[r²SCAN] rhombohedral CsRbScAgF6 (space group R3): mean electron effective mass = 0.58 electron masses
[EAM (force field)] (101)-oriented tetragonal Ti2Co2Pd surface (space group P4/mbm), thickness t = 6.6 Å: surface energy = 1.73 J/m²
[rev-vdW-DF2] (100)-oriented tetragonal CaRuAsF surface (space group P4/nmm), thickness t = 4.0 Å: electron affinity = 4.14 eV
[HSE] monoclinic BaBiO3 (space group C2/m), Mn replacing Bi (site 1 of 2), on 1 of 6 sublattice sites: density of states within about 0.4 eV of the Fermi level = 0.099 states/eV per atom, spin polarisation near the Fermi level = -16.69 %, net spin moment of the cell = 3.497 μB, largest spin moment on one atom = 3.040 μB
[GGA-PBEsol] (100)-oriented tetragonal HfZn8 surface (space group I4/mmm), thickness t = 8.3 Å: work function = 4.37 eV
[PET-OMat-S (machine-learned potential)] In4NP3 (space group Pmm2), neutral In vacancy (next to 1 N), 32-atom cell, from the pure elements: formation energy = 3.98 eV
[GGA-PBEsol] (100)-oriented monoclinic IrSiTe surface (space group P21/c), thickness t = 5.8 Å (remark: doubtful: the gap is so narrow that the bands may be crossed or inverted): calculated smallest direct gap = 0.231 eV
[GGA-PBEsol] trigonal Cs2CoSeSF (space group P3m1) (remark: doubtful): hole mass (harmonic mean over directions) = 2.586 m_e
[r²SCAN] (11-20)-oriented trigonal In3AlN3P surface (space group P3m1), thickness t = 8.9 Å: surface energy = 0.57 J/m²
[BLYP] Ba2YS3, (10-10)-oriented slab, thickness ≈ 14 Å, indices referred to the ordered cell, Pb substituted for the outermost Ba: work function = 3.32 eV
[GGA-PBEsol] (110)-oriented orthorhombic SrScAgSSe2 surface (space group Cmcm), thickness t = 11.5 Å: electron affinity = 3.65 eV
[DFT-LDA] Mg2TaN3 (space group C2/m), Sn substituting for Ta, 1 in 6 (remark: doubtful: it includes the strain energy of another functional's geometry): substitution energy = 6.03 eV
[r²SCAN] B3Si (space group C2/m), Zn substituting for B (site 4 of 4), 1 in 48: substitution energy = 3.63 eV
[r²SCAN] L10 VIr (space group P4/mmm), Co replacing Ir, on 1 of 16 sublattice sites: density of states within about 0.4 eV of the Fermi level = 1.008 states/eV per atom
[rev-vdW-DF2] hexagonal NbSe2 (space group P63/mmc), Na replacing Nb (site 2 of 2), on 1 of 12 sublattice sites: substitution energy = 2.87 eV
[r²SCAN] Pt9Li2Ag (space group P-3m1): density = 17.57 g/cm³, mean distance to the nearest neighbour = 2.727 Å, lattice constant a = 5.504 Å, lattice constant c = 6.764 Å, mean distance from Ag to its 12 nearest neighbours = 2.775 Å, mean distance from Li to its 12 nearest neighbours = 2.745 Å
[rev-vdW-DF2] W4SnS10 (space group Cm), sheet, 1 layer: electron affinity = 5.61 eV
[PET-MAD-S 1.6 (machine-learned potential)] (100)-oriented monoclinic Li2HgHF6 surface (space group C2/m), thickness t = 11.2 Å: surface energy = 0.26 J/m²
[DD-r2SCANH] tetragonal Zn5In2S8 (space group I-4m2), Cd replacing Zn (site 2 of 2), on 1 of 10 sublattice sites: calculated widest gap near the Fermi level = 3.051 eV, calculated gap between filled and empty levels = 3.051 eV [experiment: undoped Zn5In2S8 (hexagonal): band gap 2.84 eV]
[SCAN+rVV10] rhombohedral Ga4Al3P2As5 (space group R3m), Fe replacing Ga (site 3 of 4), on 1 of 12 sublattice sites: net spin moment of the cell = 5 μB, largest spin moment on one atom = 3.571 μB
[DFT-LDA] monoclinic In2Ga2SSe3 (space group Pm) (remark: doubtful: it includes the strain energy of another functional's geometry): formation energy = -0.53 eV per atom
[SevenNet-0 (machine-learned potential)] (110)-oriented orthorhombic MoPt2Si2Ge surface (space group Pmc21), thickness t = 9.8 Å: surface energy = 0.99 J/m²
[r2SCAN+SOC] orthorhombic Sc8BiSb3S4 (space group Fmm2) (remark: doubtful: it includes the strain energy of another functional's geometry): energy of mixing from Sc2SbS and Sc2BiS in the Pmmn structure = 1.238 meV/atom
[HSE] monoclinic CuAuF5 (space group C2/c): calculated widest gap near the Fermi level = 3.639 eV, calculated gap between filled and empty levels = 3.639 eV, largest spin moment on one atom = 0.836 μB
[r²SCAN] Ru3CuAl8 (space group C2/m): calculated band gap = 0.00 eV
[HISS] ZrSHBr, 2D sheet (remark: doubtful): ionization potential = 7.77 eV
[r²SCAN] ilmenite-type ZnSiO3 (space group R-3): lattice constant a = 4.748 Å, lattice constant c = 13.77 Å [experiment: a = 4.746, c = 13.757 Å (ilmenite)]
[r2SCAN+SOC] CaZn3Ge2 (space group C2/m), (001) surface, 13.5 Å film: work function = 2.96 eV
[GGA-PBEsol] Fe2Pd8Au, (001)-oriented slab, thickness t ≈ 12 Å (ordered-cell indices): density of states within about 0.2 eV of the Fermi level = 0.771 states/eV per atom, spin polarisation near the Fermi level = -44.60 %, largest spin moment on one atom = 3.391 μB
[GGA-PBEsol] cubic ScHfIrCo (space group F-43m), neutral Ir antisite on the Hf site, 32-atom supercell, referenced to the pure elements: formation energy = 1.80 eV
[r²SCAN] (100)-oriented orthorhombic V2Pt3Pd surface (space group Cmmm), thickness t = 7.7 Å: density of states within about 0.2 eV of the Fermi level = 1.054 states/eV per atom
[HSE] (001)-oriented orthorhombic CoNiSi surface (space group Pnma), thickness t = 3.5 Å: net magnetic moment = 0.86 μB per atom